We ran r2SCAN on N on O's site next to a vacancy of In in bixbyite In2O3 (Ia-3) (on the In site with 6 O neighbours at a mean 2.19 Å, net spin 1 μB at charge +1 and 2 μB at charge 0, in a metastable form at charge +1) (remark: one charge is never the lowest (negative U); such energies were too low in their lab check) and found that its vertical photoionization energy (electron release from charge 0) is 1.54 eV.
When Hf-site Si in HZO (Pc, monoclinic) (net spin 1 μB at charge +1 and 0 μB at charge 0) is calculated with HISS (remark: it has rearranged away from the named sites; the host also self-traps holes; such values missed their lab check), the vertical photoionization energy (hole release from charge +1) is 3.24 eV.
When P on Si's site in ZrSiO4 (I41/amd) (net spin 1 μB at charge -2 and 0 μB at charge -3, in a metastable form at charge -3) is calculated with r2SCAN (remark: one charge is never the lowest (negative U); one charge would lose its carrier to a band; such energies were too low in their lab check), the vertical photoionization energy (electron release from charge -3) is 1.00 eV and the vertical emission energy if radiative (hole capture at charge -3) is 4.24 eV.
When N-site Sb in 2H-aluminum nitride (net spin 0 μB at charge 0 and 1 μB at charge -1) is calculated with HISS (remark: such values missed their lab check), the vertical photoionization energy (electron release from charge -1) is 1.91 eV and the vertical emission energy if radiative (hole capture at charge -1) is 4.71 eV.
We ran HSE06 on the Ba-vacancy pair (Ba$_\text{Hf}$–V$_\text{O}$) in m-hafnium oxide (on the O site with 3 Hf neighbours at a mean 2.08 Å, net spin 1 μB at charge +1 and 0 μB at charge 0) (remark: one charge is never the lowest (negative U); the host also self-traps holes; such energies were too low in their lab check) and found that its vertical photoionization energy (hole release from charge +1) is 2.10 eV.
When Ca-site Y in cubic calcium fluoride (net spin 0 μB at charge +1 and 1 μB at charge 0) is calculated with HISS (remark: one charge is never the lowest (negative U); such values missed their lab check), the vertical photoionization energy (electron release from charge 0) is 2.55 eV and the vertical emission energy if radiative (hole capture at charge 0) is 8.05 eV.
We ran r2SCAN on Hf-site Sb in hafnon (hafnium silicate) (net spin 0 μB at charge -3 and 1 μB at charge -4) (remark: one charge is never the lowest (negative U); such energies were too low in their lab check) and found that its vertical photoionization energy (electron release from charge -4) is 1.57 eV and its vertical emission energy if radiative (hole capture at charge -4) is 4.43 eV.
When Mg-site Fe in rock-salt magnesium oxide (net spin 4 μB at charge 0 and 3 μB at charge -1) is calculated with DD-r2SCAN (remark: such values missed their lab check), the vertical photoionization energy (electron release from charge -1) is 2.47 eV and the vertical emission energy if radiative (hole capture at charge -1) is 6.15 eV.
We ran r2SCAN on P on Ge's site next to a vacancy of Si in zinc-blende SiGe (F-43m) (an ordered alloy, net spin 2 μB at charge -1 and 1 μB at charge -2) (remark: the spin is unsure; such energies were too low in their lab check) and found that its vertical photoionization energy (electron release from charge -2) is 0.24 eV, its vertical emission energy if radiative (hole capture at charge -2) is 0.53 eV and its vertical photoionization energy (hole release from charge -1) is 0.75 eV.
We ran DD-r2SCAN on the Sn-H pair (Sn$_\text{Ga}$–H$_\text{i}$) in wurtzite gallium nitride (P6$_3$mc, hexagonal) (net spin 0 μB at charge +2 and 1 μB at charge +1, in a metastable form at charge +2) (remark: one charge is never the lowest (negative U); the pair isn't bound at some charges; such values missed their lab check) and found that its vertical photoionization energy (electron release from charge +1) is 2.61 eV and its vertical emission energy if radiative (hole capture at charge +1) is 1.08 eV.
When the Al-N pair (Al$_\text{Ge}$–N$_\text{Ge}$) in diamond-cubic germanium (net spin 1 μB at charge -1 and 0 μB at charge -2) is calculated with HISS (remark: one charge is never the lowest (negative U); such values missed their lab check), the vertical photoionization energy (electron release from charge -2) is 0.71 eV and the vertical emission energy if radiative (hole capture at charge -2) is 0.35 eV.
We ran DD-r2SCAN on an interstitial W atom in α-alumina (R$\bar{3}$c, rhombohedral) (net spin 0 μB at charge 0 and 1 μB at charge -1) (remark: a lower electronic state was found; one charge is never the lowest (negative U); such values missed their lab check) and found that its vertical photoionization energy (electron release from charge -1) is 4.90 eV and its vertical emission energy if radiative (hole capture at charge -1) is 5.25 eV.